Calculations on Cs2ZnSnTe4(100) (space group I-42m, tetragonal) (film 13.5 angstroms in thickness) with r2SCAN+SOC yield an ionisation energy of 5.1 eV. Calculations on GaAl2As3(010) (space group Pmn21, orthorhombic) (film 12.1 angstroms in thickness) with PBEsol+D3(BJ) yield an ionisation energy of 5.1 eV.